Relaxed structures from a DFT study of interstitial H near the interface of HfO2/SiO2 on Si(001)

They can include metastable forms and reference structures, such as a clean host or a free molecule. Learned potentials proposed many of the starting structures, and made any amorphous part.

A periodic cell (H5Hf33O130Si122, charge +1), relaxed in r2SCAN:
290
Lattice="10.8885 0 0 0 10.8885 0 1.0762 -0.3654 37.9438" pbc="T T T"
O 2.872 2.725 0.094
O 8.329 8.104 0.162
Si 4.043 3.857 0.292
Si 9.465 9.265 0.257
Si 1.616 1.731 0.427
Si 2.01 7.06 0.414
Si 4.112 9.389 0.413
Si 7.205 6.974 0.49
Si 7.511 1.799 0.56
Si 9.185 3.579 0.596
Si 2.841 0.051 1.617
Si 0.242 8.157 1.554
Si 8.488 0.02 1.702
Si 5.683 2.784 1.654
Si 3.036 5.458 1.728
Si 5.642 8.2 1.737
Si 0.112 2.77 1.842
Si 8.314 5.388 1.788
Si 4.279 1.384 2.979
Si 9.785 6.796 2.999
Si 1.538 9.539 3.004
Si 7.041 9.577 3.043
Si 1.563 4.159 3.074
Si 4.353 6.81 3.127
Si 9.791 1.298 3.182
Si 6.935 4.11 3.157
Si 5.639 0.032 4.383
Si 2.934 2.742 4.378
Si 8.358 2.709 4.434
Si 0.219 5.495 4.442
Si 2.92 8.193 4.386
Si 8.408 8.172 4.369
Si 0.261 -0.043 4.492
Si 5.653 5.472 4.534
Si 1.612 1.377 5.79
Si 6.99 1.369 5.78
Si 4.258 4.087 5.801
Si 9.739 4.094 5.774
Si 7.064 6.842 5.805
Si 1.575 6.85 5.783
Si 4.292 9.548 5.763
Si 9.74 9.504 5.794
Si 8.368 0.002 7.114
Si 0.22 2.734 7.133
Si 5.644 2.735 7.137
Si 2.917 5.477 7.135
Si 5.668 8.197 7.139
Si 2.958 0.023 7.16
Si 8.399 5.454 7.163
Si 0.212 8.165 7.162
Si 4.322 1.385 8.523
Si 9.723 1.366 8.478
Si 1.568 4.121 8.493
Si 7.005 4.088 8.498
Si 4.3 6.815 8.494
Si 9.751 6.813 8.537
Si 1.576 9.534 8.5
Si 7.034 9.553 8.505
Si 11.063 -0.016 9.832
Si 2.962 2.79 9.838
Si 5.7 0.031 9.87
Si 8.353 2.713 9.853
Si 11.104 5.449 9.887
Si 5.655 5.452 9.864
Si 2.956 8.186 9.859
Si 8.374 8.183 9.88
Si 1.569 1.385 11.076
Si 9.689 4.09 11.198
Si 1.59 6.827 11.222
Si 6.995 6.822 11.226
Si 4.359 9.542 11.2
Si 7.033 1.365 11.29
Si 4.324 4.11 11.276
Si 9.712 9.542 11.271
Si 2.973 0.092 12.407
Si 11.067 2.662 12.434
Si 2.971 5.52 12.608
Si 8.347 5.468 12.58
Si 5.686 8.189 12.635
Si 11.116 8.18 12.585
Si 8.335 -0.032 12.701
Si 5.684 2.734 12.662
Si 1.534 4.046 13.713
Si 1.675 9.614 13.754
Si 4.287 1.317 13.938
Si 9.793 1.331 13.932
Si 9.739 6.822 13.94
Si 7.02 4.127 14.033
Si 4.259 6.925 14.05
Si 7.006 9.49 14.162
Si 2.629 2.523 15.068
Si 10.946 5.188 15.079
Si 0.565 0.192 15.172
Si 8.738 2.976 15.191
Si 3.284 8.777 15.229
Si 5.856 5.773 15.313
Si 5.099 10.406 15.251
Si 8.244 7.854 15.465
O 1.575 1.398 15.624
O 9.854 4.089 15.692
O 7.064 6.771 15.777
H 0.851 5.815 16.16
O 3.063 3.348 16.403
O 8.183 2.197 16.519
O 11.202 10.253 16.573
H 5.374 -0.049 16.652
O 5.11 5.418 16.72
O 2.492 8.651 16.696
O 8.912 8.113 16.956
Si 1.287 9.364 17.539
Si 2.594 3.396 17.949
O 6.476 3.563 17.898
Si 7.86 2.731 18.009
O 10.029 5.924 17.986
O 1.068 3.985 18.077
Si 5.31 4.66 18.12
Si 9.788 7.515 18.191
O 11.226 8.254 18.239
O 9.222 3.484 18.515
O 2.687 1.909 18.558
O 3.825 4.223 18.642
Si 10.502 4.507 18.635
O 1.968 10.265 18.702
O 7.45 1.518 18.974
O 5.943 5.587 19.294
Si 2.072 0.775 19.509
O 9.006 7.745 19.631
O 0.572 1.302 19.88
O 6.675 10.085 19.983
O 10.728 4.764 20.211
Si 7.539 0.561 20.252
O 9.134 0.271 20.444
Si 6.38 5.198 20.803
O 2.934 0.605 20.866
Si 10.4 1.051 21.043
O 7.828 4.553 21.094
Si 9.198 8.002 21.22
Hf 6.001 8.808 21.296
O 5.282 4.162 21.438
O 6.369 6.668 21.514
O 7.081 1.224 21.648
O 10.356 8.976 21.595
O 3.252 5.773 21.663
Hf 9.723 4.482 21.81
O 10.035 2.431 21.897
O 4.15 8.249 21.904
O 7.851 8.572 22.05
O 9.332 6.595 22.086
O 1.548 7.715 22.147
O 2.838 3.161 22.167
Si 3.885 4.377 22.185
O 11.066 0.303 22.325
Si 3.01 7.198 22.368
O 5.404 10.282 22.571
Hf 3.138 1.051 22.77
O 11.289 4.829 23.145
Hf 0.693 9.253 23.115
Hf 7.581 6.64 23.318
O 2.588 9.975 23.29
Hf 6.575 0.86 23.524
O 4.895 1.964 23.578
O 1.593 1.833 23.745
O 3.84 4.609 23.848
O 6.467 5.013 23.823
Hf 10.434 1.56 23.935
O 8.406 1.994 24.009
O 8.856 4.874 23.954
O 3.337 7.215 24.048
O 5.879 7.618 24.045
Hf 4.441 9.199 24.111
Hf 1.844 3.846 24.166
Hf 10.423 6.045 24.724
O 11.454 7.846 24.655
O 10.63 10.624 24.727
O 8.72 7.459 24.785
O 6.216 10.155 24.89
Hf 7.506 3.616 25.008
Hf 5.041 5.933 24.973
O 3.713 0.351 25.07
O 10.99 3.089 25.255
O 6.574 1.681 25.546
O 1.371 5.496 25.467
Hf 4.535 2.212 25.709
O 2.711 3.035 25.909
O 5.587 4.024 25.941
Hf 2.143 7.34 25.989
O 3.708 8.783 26.023
O 6.691 6.287 26.332
O 3.749 6.031 26.495
O 8.607 9.776 26.523
O 9.782 6.006 26.607
Hf 6.827 -0.232 26.742
Hf 8.295 7.591 26.774
Hf 10.523 10.441 26.775
O 1.453 0.793 26.857
O 7.991 3.765 26.909
O 1.271 9.135 26.865
Hf 3.022 10.489 26.892
O 9.923 1.47 27.037
Hf 0.927 2.732 27.134
O 4.679 0.917 27.362
O 6.489 8.834 27.555
Hf 6.505 4.923 27.885
O 9.968 7.943 28.033
O 1.933 6.911 28.059
O 7.257 1.139 28.196
O 10.383 3.922 28.212
O 2.22 3.806 28.336
Hf 8.867 2.506 28.372
Hf 3.375 5.483 28.435
O 4.887 3.685 28.466
O 8.017 6.171 28.553
Hf 9.95 5.867 28.747
O 5.202 6.402 28.837
O 2.764 9.716 28.861
O 10.61 10.34 28.873
Hf 0.827 8.521 28.968
Hf 5.588 1.889 29.194
O 0.921 1.862 29.361
O 7.286 3.474 29.405
Hf 5.749 8.339 29.369
O 5.388 10.483 29.665
O 3.722 1.507 29.911
O 11.074 6.945 30.126
Hf 2.345 2.954 30.183
O 9.274 1.898 30.275
O 2.905 5.17 30.37
O 7.353 8.204 30.366
Hf 3.583 10.366 30.511
Hf 10.876 0.493 30.583
O 9.527 4.691 30.764
O 4.386 8.466 30.893
O 0.92 9.374 30.889
O 5.834 2.522 31.242
Hf 7.92 3.257 31.384
O 1.932 0.875 31.62
O 1.062 3.732 31.625
Si 7.684 8.41 31.931
Si 10.577 4.523 31.969
O 3.491 3.42 32.081
O 7.047 4.935 32.074
Hf 11.133 7.894 32.131
O 9.143 7.84 32.198
O 9.85 0.084 32.27
Hf 2.524 5.25 32.31
O 2.388 7.257 32.303
O 7.431 9.956 32.31
Si 4.823 2.631 32.517
O 7.794 1.72 32.618
O 11.271 5.826 32.639
O 3.231 9.866 32.704
O 6.465 7.598 32.754
Si 8.379 0.253 32.916
O 4.246 1.164 32.927
O 4.69 5.955 32.939
Hf 4.089 7.995 32.937
Si 2.746 0.498 32.998
O 9.774 3.598 33.07
Si 6.351 5.939 33.092
O 5.415 3.354 33.861
O 11.152 8.761 33.915
O 1.939 0.782 34.333
O 8.22 0.076 34.539
O 2.502 5.186 34.499
O 7.156 5.847 34.506
Si 9.953 3.446 34.733
O 3.428 7.65 34.816
H 2.875 4.393 34.938
O 11.492 2.895 35.075
O 8.753 2.518 35.243
O 9.232 7.474 35.226
O 3.406 2.699 35.314
O 9.613 4.925 35.274
Si 10.716 8.165 35.341
Si 5.099 2.824 35.387
O 6.154 1.578 35.519
Si 1.92 1.948 35.461
Si 8.456 6.069 35.475
Si 2.45 6.565 35.497
Si 7.777 1.248 35.559
O 11.802 6.985 35.64
O 5.421 3.835 36.617
O 10.812 9.216 36.595
O 1.884 1.249 36.908
O 2.839 5.923 36.921
O 7.842 6.002 36.971
O 8.127 0.794 37.054
H 5.823 9.588 37.135
H 10.733 3.638 37.205
O 4.1 7.886 37.879

A periodic cell (H5Hf33O130Si122, net moment 1 μB), relaxed in r2SCAN:
290
Lattice="10.8885 0 0 0 10.8885 0 1.0762 -0.3654 37.9438" pbc="T T T"
O 2.844 2.707 0.184
Si 4.027 3.828 0.249
Si 1.984 6.994 0.333
O 8.311 8.09 0.253
Si 9.461 9.235 0.252
Si 1.579 1.702 0.384
Si 4.092 9.345 0.362
Si 7.521 1.773 0.524
Si 7.192 6.936 0.477
Si 9.19 3.56 0.579
Si 0.243 8.109 1.546
Si 2.824 0.014 1.586
Si 5.677 2.748 1.633
Si 8.479 -0.003 1.709
Si 3.022 5.43 1.712
Si 5.619 8.17 1.724
Si 0.094 2.732 1.846
Si 8.307 5.35 1.792
Si 4.267 1.344 2.945
Si 9.779 6.762 2.986
Si 1.529 9.502 2.982
Si 7.026 9.543 3.024
Si 1.558 4.123 3.052
Si 6.921 4.069 3.144
Si 4.333 6.779 3.109
Si 9.775 1.269 3.186
Si 5.624 0 4.374
Si 2.928 2.703 4.367
Si 8.343 2.68 4.444
Si 0.21 5.455 4.437
Si 8.396 8.138 4.364
Si 2.907 8.164 4.385
Si 5.636 5.438 4.522
Si 0.253 10.806 4.486
Si 1.601 1.342 5.779
Si 6.974 1.332 5.776
Si 4.246 4.051 5.791
Si 9.729 4.063 5.773
Si 1.563 6.815 5.774
Si 7.049 6.806 5.794
Si 4.282 9.517 5.756
Si 9.73 9.469 5.786
Si 8.357 -0.033 7.116
Si 0.21 2.699 7.135
Si 5.63 2.702 7.14
Si 2.905 5.441 7.136
Si 5.657 8.163 7.139
Si 2.946 -0.01 7.161
Si 8.386 5.423 7.165
Si 11.087 8.13 7.164
Si 9.711 1.333 8.477
Si 4.307 1.353 8.525
Si 1.556 4.087 8.494
Si 6.993 4.055 8.498
Si 4.289 6.781 8.492
Si 9.736 6.781 8.538
Si 1.564 9.501 8.498
Si 7.022 9.517 8.506
Si 11.051 -0.049 9.838
Si 2.949 2.757 9.848
Si 5.688 -0.002 9.877
Si 8.342 2.68 9.861
Si 5.643 5.419 9.871
Si 11.091 5.416 9.893
Si 8.361 8.149 9.889
Si 2.945 8.153 9.864
Si 1.556 1.352 11.083
Si 9.677 4.058 11.204
Si 1.579 6.795 11.224
Si 6.983 6.788 11.235
Si 4.348 9.509 11.205
Si 7.02 1.332 11.296
Si 4.312 4.079 11.283
Si 9.7 9.51 11.276
Si 2.961 0.06 12.421
Si 11.055 2.629 12.45
Si 8.332 5.431 12.598
Si 2.959 5.491 12.619
Si 11.105 8.146 12.594
Si 5.674 8.158 12.648
Si 8.323 -0.065 12.71
Si 5.673 2.704 12.676
Si 1.522 4.019 13.721
Si 1.663 9.58 13.761
Si 4.273 1.288 13.949
Si 9.778 1.297 13.941
Si 9.729 6.789 13.947
Si 7.005 4.093 14.053
Si 4.245 6.898 14.061
Si 6.997 9.457 14.171
Si 2.617 2.502 15.09
Si 10.936 5.159 15.097
Si 0.551 0.157 15.188
Si 8.721 2.934 15.22
Si 3.271 8.753 15.249
Si 5.837 5.743 15.339
Si 5.092 10.38 15.263
Si 8.242 7.823 15.484
O 1.559 1.368 15.61
O 9.841 4.055 15.677
O 7.057 6.74 15.764
H 0.845 5.787 16.17
O 3.039 3.325 16.416
O 8.178 2.152 16.539
O 11.194 10.22 16.578
H 5.375 -0.073 16.66
O 5.085 5.411 16.736
O 2.483 8.635 16.705
O 8.912 8.084 16.957
Si 1.279 9.345 17.57
O 6.473 3.557 17.844
Si 7.845 2.711 18.034
Si 2.578 3.371 17.977
O 10.02 5.898 17.977
O 1.056 3.971 18.08
Si 5.309 4.642 18.143
Si 9.779 7.486 18.216
O 11.222 8.22 18.233
O 9.217 3.464 18.499
O 2.669 1.878 18.558
O 3.822 4.195 18.644
Si 10.491 4.49 18.669
O 1.96 10.255 18.709
O 7.399 1.518 18.995
O 5.955 5.562 19.297
Si 2.066 0.759 19.551
O 8.993 7.736 19.628
O 0.565 1.284 19.896
O 6.657 10.074 19.995
O 10.719 4.758 20.226
Si 7.52 0.547 20.278
O 9.125 0.282 20.411
Si 6.397 5.198 20.824
O 2.939 0.588 20.884
Si 10.38 1.047 21.062
O 7.838 4.528 21.068
Si 9.198 8.005 21.229
O 5.285 4.171 21.44
Hf 5.991 8.816 21.353
O 6.403 6.678 21.501
O 10.382 8.962 21.549
O 7.083 1.206 21.672
O 3.247 5.763 21.657
O 4.132 8.233 21.805
O 10.027 2.435 21.894
Hf 9.717 4.477 21.856
O 9.32 6.593 22.073
O 1.544 7.702 22.144
O 7.872 8.594 22.064
O 2.863 3.145 22.169
Si 3.888 4.378 22.199
O 11.02 0.287 22.34
Si 3.014 7.2 22.352
O 5.367 10.301 22.598
Hf 3.161 1.043 22.812
O 11.298 4.824 23.145
Hf 0.689 9.24 23.121
Hf 7.593 6.668 23.348
O 2.579 9.959 23.284
Hf 6.58 0.858 23.57
O 4.909 1.978 23.598
O 1.589 1.818 23.729
O 3.838 4.624 23.849
O 6.476 5.037 23.805
O 8.865 4.879 23.944
Hf 10.435 1.55 23.977
O 8.409 1.997 24.007
O 3.358 7.239 24.026
O 5.88 7.652 24.009
Hf 1.848 3.837 24.184
Hf 4.425 9.223 24.156
O 11.463 7.835 24.653
O 10.634 10.606 24.725
Hf 10.433 6.039 24.752
O 8.74 7.466 24.798
O 6.218 10.158 24.912
Hf 7.494 3.623 25.01
Hf 5.044 5.946 24.976
O 3.715 0.344 25.05
O 11.006 3.091 25.258
O 1.391 5.493 25.463
O 6.584 1.687 25.555
Hf 4.546 2.212 25.742
O 2.721 3.021 25.9
O 5.583 4.028 25.907
Hf 2.157 7.33 26.013
O 3.717 8.786 26.043
O 6.704 6.281 26.308
O 3.767 6.045 26.495
O 8.6 9.777 26.525
O 9.804 6.005 26.619
Hf 6.81 -0.257 26.79
O 1.458 0.789 26.838
Hf 8.299 7.595 26.804
Hf 10.516 10.439 26.788
O 7.994 3.773 26.895
O 1.275 9.131 26.862
Hf 3.012 10.481 26.928
O 9.919 1.474 27.006
Hf 0.944 2.728 27.18
O 4.69 0.886 27.349
O 6.509 8.801 27.572
Hf 6.507 4.928 27.893
O 9.962 7.948 28.039
O 1.948 6.918 28.056
O 7.271 1.141 28.186
O 10.384 3.929 28.204
O 2.246 3.809 28.321
Hf 8.872 2.509 28.364
O 4.911 3.662 28.427
Hf 3.38 5.488 28.488
O 8.024 6.173 28.544
Hf 9.96 5.865 28.779
O 5.232 6.394 28.849
O 10.611 10.357 28.843
O 2.779 9.715 28.875
Hf 0.825 8.528 28.975
Hf 5.596 1.877 29.205
O 0.921 1.894 29.312
O 7.3 3.484 29.397
Hf 5.79 8.33 29.432
O 5.427 10.488 29.632
O 3.728 1.512 29.894
O 11.106 6.942 30.111
Hf 2.353 2.989 30.219
O 9.269 1.892 30.258
O 7.438 8.197 30.349
O 2.916 5.144 30.367
Hf 3.628 10.36 30.532
Hf 10.899 0.516 30.569
O 9.54 4.686 30.756
O 0.878 9.407 30.85
O 4.479 8.513 30.959
O 5.869 2.462 31.231
Hf 7.938 3.24 31.388
O 1.883 0.964 31.58
O 1.071 3.745 31.641
Si 7.788 8.394 31.921
O 3.541 3.435 32.037
Si 10.597 4.545 31.969
O 7.054 4.889 32.089
O 9.246 7.84 32.19
Hf 11.26 7.903 32.151
O 9.939 0.16 32.3
O 2.393 7.281 32.296
O 7.556 9.954 32.252
Hf 2.571 5.301 32.445
Si 4.815 2.577 32.479
O 7.833 1.718 32.647
O 11.239 5.851 32.644
O 3.01 9.836 32.577
O 6.597 7.559 32.726
O 4.196 1.104 32.82
Si 8.447 0.253 32.905
Si 2.676 0.475 32.944
O 4.744 6 32.993
O 9.783 3.609 33.072
Si 6.387 5.944 33.081
Hf 4.195 8.1 33.113
O 5.43 3.257 33.834
O 11.193 8.732 33.967
H 5.105 9.454 34.019
O 1.893 0.779 34.296
O 2.395 5.127 34.419
O 8.291 0.053 34.533
O 7.185 5.803 34.512
Si 9.983 3.436 34.718
O 3.359 7.554 34.866
O 11.496 2.876 35.106
O 8.794 2.505 35.273
Si 5.109 2.754 35.35
O 9.636 4.899 35.311
O 9.233 7.459 35.278
Si 1.943 1.941 35.419
O 3.486 2.494 35.359
Si 2.389 6.387 35.419
Si 10.743 8.106 35.358
Si 7.822 1.223 35.528
Si 8.476 6.04 35.46
O 6.213 1.557 35.552
O 11.775 6.926 35.76
O 5.417 3.774 36.609
O 10.799 9.188 36.623
O 1.843 1.247 36.9
O 2.807 5.811 36.912
O 8.171 0.748 37.041
O 7.854 5.965 36.977
H 5.813 9.546 37.097
H 10.782 3.644 37.218
O 4.085 7.831 37.886

A periodic cell (H5Hf33O130Si122, net moment 1 μB), relaxed in r2SCAN:
290
Lattice="10.8885 0 0 0 10.8885 0 1.0762 -0.3654 37.9438" pbc="T T T"
O 2.866 2.713 0.085
O 8.324 8.088 0.155
Si 4.033 3.846 0.311
Si 9.457 9.252 0.277
Si 1.614 1.719 0.444
Si 2.004 7.053 0.437
Si 4.105 9.374 0.436
Si 7.199 6.964 0.511
Si 7.503 1.79 0.588
Si 9.173 3.562 0.622
Si 2.833 0.041 1.631
Si 0.234 8.147 1.57
Si 8.482 0.008 1.716
Si 5.674 2.777 1.667
Si 3.029 5.447 1.743
Si 8.303 5.376 1.803
Si 5.638 8.186 1.755
Si 0.108 2.754 1.855
Si 4.271 1.375 2.991
Si 9.776 6.784 3.013
Si 1.529 9.53 3.017
Si 1.556 4.145 3.089
Si 4.345 6.799 3.144
Si 7.037 9.565 3.059
Si 9.785 1.283 3.196
Si 6.922 4.101 3.172
Si 5.633 0.022 4.387
Si 2.927 2.731 4.384
Si 8.348 2.697 4.426
Si 0.21 5.484 4.448
Si 2.91 8.183 4.386
Si 8.403 8.158 4.376
Si 5.643 5.464 4.542
Si 0.256 10.833 4.5
Si 1.607 1.366 5.796
Si 6.986 1.36 5.782
Si 4.25 4.074 5.807
Si 9.727 4.079 5.774
Si 1.569 6.84 5.786
Si 7.058 6.832 5.812
Si 4.283 9.536 5.764
Si 9.736 9.49 5.8
Si 8.362 -0.008 7.108
Si 0.211 2.722 7.128
Si 5.639 2.722 7.132
Si 2.909 5.466 7.131
Si 5.66 8.186 7.135
Si 2.952 0.01 7.157
Si 8.392 5.441 7.159
Si 0.207 8.152 7.161
Si 4.316 1.373 8.52
Si 9.715 1.355 8.473
Si 1.56 4.109 8.489
Si 6.998 4.075 8.495
Si 4.292 6.804 8.49
Si 9.743 6.8 8.534
Si 1.571 9.521 8.498
Si 7.027 9.542 8.5
Si 11.056 -0.027 9.823
Si 8.347 2.701 9.845
Si 2.954 2.778 9.828
Si 5.694 0.019 9.864
Si 5.647 5.44 9.855
Si 11.097 5.437 9.88
Si 2.95 8.173 9.853
Si 8.367 8.171 9.87
Si 1.562 1.373 11.068
Si 9.683 4.078 11.192
Si 1.584 6.815 11.216
Si 6.989 6.81 11.218
Si 4.354 9.529 11.195
Si 7.027 1.353 11.284
Si 4.316 4.098 11.267
Si 9.705 9.53 11.263
Si 2.966 0.08 12.398
Si 11.061 2.649 12.426
Si 2.964 5.508 12.601
Si 8.34 5.456 12.569
Si 5.68 8.175 12.627
Si 11.109 8.169 12.576
Si 8.33 -0.045 12.693
Si 5.676 2.723 12.652
Si 1.527 4.034 13.708
Si 1.668 9.603 13.748
Si 4.278 1.306 13.928
Si 9.787 1.32 13.926
Si 9.732 6.809 13.932
Si 7.013 4.116 14.024
Si 4.252 6.913 14.046
Si 7.001 9.476 14.153
Si 2.622 2.51 15.061
Si 10.936 5.175 15.07
Si 0.559 0.182 15.165
Si 8.73 2.966 15.183
Si 3.278 8.767 15.221
Si 5.092 10.395 15.239
Si 5.851 5.761 15.306
Si 8.237 7.84 15.457
O 1.569 1.386 15.625
O 9.845 4.078 15.693
O 7.058 6.758 15.779
H 0.838 5.801 16.156
O 3.056 3.33 16.404
O 8.173 2.19 16.517
H 5.365 -0.062 16.642
O 11.197 10.247 16.573
O 5.112 5.4 16.72
O 2.49 8.646 16.696
O 8.905 8.098 16.954
Si 1.282 9.357 17.535
Si 2.588 3.381 17.947
O 6.468 3.544 17.917
Si 7.856 2.716 18.008
O 10.025 5.913 17.995
O 1.062 3.972 18.084
Si 5.304 4.646 18.121
Si 9.784 7.505 18.188
O 11.221 8.245 18.237
O 9.216 3.47 18.518
O 2.68 1.898 18.566
O 3.818 4.211 18.641
Si 10.496 4.493 18.638
O 1.958 10.254 18.708
O 7.454 1.498 18.973
O 5.932 5.575 19.3
Si 2.066 0.763 19.517
O 9.005 7.737 19.633
O 0.566 1.29 19.891
O 6.669 10.071 19.987
O 10.719 4.746 20.217
Si 7.535 0.546 20.255
O 9.13 0.253 20.451
Si 6.37 5.184 20.807
O 2.927 0.594 20.876
Si 10.392 1.037 21.052
O 7.817 4.539 21.1
Si 9.191 7.989 21.223
Hf 5.992 8.795 21.301
O 5.272 4.15 21.446
O 6.359 6.654 21.521
O 7.078 1.211 21.65
O 10.348 8.961 21.606
O 3.243 5.76 21.677
Hf 9.713 4.469 21.816
O 10.025 2.418 21.904
O 4.139 8.236 21.906
O 9.322 6.581 22.088
O 7.843 8.558 22.052
O 2.829 3.151 22.177
Si 3.877 4.365 22.198
O 1.539 7.701 22.16
O 11.055 0.29 22.336
Si 3.002 7.188 22.379
O 5.404 10.264 22.576
Hf 3.131 1.042 22.783
Hf 0.684 9.242 23.126
O 11.278 4.816 23.154
Hf 7.571 6.63 23.325
O 2.578 9.964 23.294
Hf 6.574 0.848 23.53
O 4.896 1.953 23.575
O 1.58 1.822 23.754
O 6.455 5.004 23.833
Hf 10.425 1.549 23.947
O 3.833 4.594 23.861
O 8.398 1.987 24.015
O 8.845 4.866 23.962
O 3.33 7.205 24.057
O 5.87 7.608 24.051
Hf 4.431 9.194 24.122
Hf 1.834 3.834 24.178
Hf 10.412 6.035 24.733
O 11.443 7.836 24.666
O 10.623 10.615 24.739
O 8.71 7.451 24.791
O 6.204 10.145 24.9
Hf 7.491 3.606 25.017
Hf 5.031 5.927 24.985
O 3.703 0.342 25.07
O 10.979 3.08 25.265
O 1.361 5.488 25.474
O 6.564 1.674 25.55
Hf 4.519 2.204 25.704
O 2.694 3.03 25.925
O 5.575 4.019 25.956
Hf 2.132 7.332 26.004
O 3.698 8.772 26.033
O 6.68 6.283 26.34
O 3.738 6.024 26.507
O 8.594 9.773 26.531
O 9.775 6.002 26.616
Hf 6.802 -0.237 26.753
Hf 8.284 7.59 26.782
Hf 10.51 10.431 26.788
O 1.443 0.786 26.871
O 7.981 3.76 26.916
O 1.26 9.128 26.876
Hf 3.015 10.483 26.9
O 9.914 1.463 27.048
Hf 0.917 2.724 27.147
O 4.68 0.914 27.367
O 6.49 8.82 27.568
Hf 6.495 4.919 27.894
O 9.958 7.942 28.039
O 1.921 6.904 28.071
O 7.25 1.135 28.205
O 10.372 3.918 28.222
O 2.206 3.803 28.349
Hf 8.856 2.5 28.381
O 4.869 3.702 28.494
Hf 3.37 5.475 28.451
O 8.007 6.168 28.561
Hf 9.941 5.863 28.755
O 5.194 6.403 28.847
O 2.75 9.712 28.874
O 10.599 10.335 28.886
Hf 11.705 8.515 28.98
Hf 5.575 1.889 29.193
O 0.909 1.859 29.373
O 7.275 3.471 29.411
Hf 5.741 8.337 29.38
O 5.38 10.48 29.67
O 3.709 1.503 29.912
O 11.06 6.941 30.135
Hf 2.334 2.95 30.195
O 9.262 1.893 30.283
O 2.889 5.168 30.384
O 7.343 8.2 30.381
Hf 3.576 10.363 30.52
Hf 10.865 0.488 30.595
O 9.518 4.684 30.776
O 4.378 8.465 30.904
O 0.904 9.368 30.902
O 5.822 2.521 31.247
Hf 7.907 3.253 31.394
O 1.923 0.869 31.627
O 1.051 3.723 31.639
Si 7.674 8.406 31.947
Si 10.565 4.515 31.984
O 3.482 3.415 32.089
O 7.036 4.933 32.083
Hf 11.122 7.889 32.148
O 9.132 7.834 32.209
O 9.839 0.085 32.282
Hf 2.512 5.244 32.327
O 2.377 7.251 32.313
O 7.422 9.951 32.323
Si 4.815 2.627 32.526
O 7.781 1.715 32.624
O 11.261 5.819 32.649
O 3.219 9.861 32.712
O 6.455 7.594 32.769
Si 8.367 0.251 32.932
O 4.237 1.157 32.925
O 4.681 5.95 32.948
Si 2.736 0.494 33.007
Hf 4.077 7.99 32.951
O 9.762 3.593 33.084
Si 6.342 5.934 33.106
O 5.404 3.347 33.872
O 11.136 8.758 33.927
O 1.929 0.78 34.34
O 2.497 5.18 34.512
O 7.147 5.84 34.518
O 8.207 0.074 34.552
Si 9.943 3.439 34.752
O 3.417 7.643 34.825
H 2.865 4.385 34.952
O 11.482 2.887 35.083
O 9.22 7.467 35.231
O 8.74 2.511 35.252
O 3.395 2.695 35.316
O 9.601 4.92 35.285
Si 5.089 2.82 35.404
Si 10.704 8.159 35.357
O 6.142 1.572 35.526
Si 1.911 1.941 35.477
Si 8.445 6.064 35.495
Si 2.44 6.558 35.515
Si 7.766 1.242 35.583
O 11.79 6.975 35.635
O 5.412 3.832 36.629
O 10.808 9.206 36.61
O 1.881 1.235 36.917
O 2.824 5.92 36.937
O 7.828 5.996 36.986
O 8.115 0.788 37.073
H 10.715 3.622 37.226
H 5.819 9.575 37.157
O 4.096 7.873 37.886
